{"formula": "the reaction Ni(tmeda)* + O* → Ni(CH3N(CH3)CH2CHN(CH3)CH3)* + OH* on Ni(111)", "case": "tmeda: tetramethylethylenediamine", "xc": "RPBE//rev-vdW-DF2", "remark": "this method puts whole depositions too far uphill", "reaction energy relative to isolated adsorbed species, without coadsorbate interactions [eV]": 0.69}